DFT results

When Al on Si's site next to S on Si's site in diamond cubic Si (Fd-3m) (charge 0, spin 1/2, about Cs symmetry, nucleus: Si with 4 Si at 2.35 to 2.36 Å, 5.77 Å from the atom with the most spin, mean of 2 alike) is calculated with DD-PBE0 on HSE06 geometries (remark: the isotropic part lacks core polarization), the ²⁹Si Fermi contact term is -30.4 MHz and the anisotropic HF interaction constant b for ²⁹Si (defined by A∥ = a + 2b) is -1.47 MHz. We ran r2SCAN on HSE06 geometries on a N_{i}-F_{C} pair in 4H-SiC (4H polytype, charge +1, spin 1/2, on the hexagonal site of C, about Cs symmetry, nucleus: Si with 4 C at 1.88 Å, 4.26 Å from the atom with the most spin) (remark: a lower, rearranged state exists; the isotropic part lacks core polarization) and found that its ²⁹Si Fermi contact term is -14.1 MHz and its anisotropic HF interaction constant b for ²⁹Si (defined by A∥ = a + 2b) is -4.11 MHz. We ran PBEsol on HSE06 geometries on an O_{i}-P_{Si} pair in β-Si3N4 (charge 0, spin 1/2, about Cs symmetry, nucleus: Si with 4 N at 1.73 to 1.74 Å, 3.35 Å from the atom with the most spin, mean of 2 alike) (remark: the isotropic part lacks core polarization) and found that its ²⁹Si Fermi contact term is 3.10 MHz and its anisotropic HF interaction constant b for ²⁹Si (defined by A∥ = a + 2b) is -0.56 MHz. When a N_{O}-C_{O} pair in α-quartz SiO2 (P3221) (charge 0, spin 1/2, about C1 symmetry, nucleus: Si with 4 O at 1.61 Å, 4.4 Å from the atom with the most spin) is calculated with HSE06 (remark: the isotropic part lacks core polarization), the ²⁹Si Fermi contact term is -7.57 MHz and the anisotropic HF interaction constant b for ²⁹Si (defined by A∥ = a + 2b) is -0.63 MHz.